r2SCAN run on B2 MgRh finished: net magnetization = 0.00 μB/atom
r2SCAN run on hafnium beryllium germanide (Hf5BeGe3) in P63/mcm, No. 193 finished: net magnetization = 0.00 μB/atom
r2SCAN run on PbZr(BO3)2 in R-3 finished: net magnetization = 0.00 μB/atom
r2SCAN run on Na6CuPd2O6 in Immm finished: net magnetization = 0.00 μB/atom
r2SCAN+rVV10 run on HgB2O3 in P-1 finished: net magnetization = 0.00 μB/atom
r2SCAN+U run on magnesium cobalt iron oxide (MgCoFe4O8) in F-43m, No. 216 finished: net magnetization = 1.21 μB/atom
r2SCAN run on potassium barium osmium oxide (K2BaOsO6) in Fm-3m, No. 225 finished: net magnetization = 0.00 μB/atom
HSE06 run on Hf2O6Se in P21/c, No. 14 finished: net magnetization = 0.00 μB/atom
r2SCAN run on RhPd2Be2 in I4/mmm finished: net magnetization = 0.00 μB/atom
r2SCAN run on intermetallic NaSr2Bi7 in Cmmm, No. 65 finished: net magnetization = 0.00 μB/atom
PBE run on yttrium iridium germanide (YIrGe) in P63/mmc, No. 194 finished: net magnetization = 0.00 μB/atom
r2SCAN+U run on yttrium iron oxide (Y3Fe5O12) in Ia-3d, No. 230 finished: net magnetization = 0.25 μB/atom [expt.: saturation moment per atom 0.248 μB (garnet, magnetisation versus temperature)]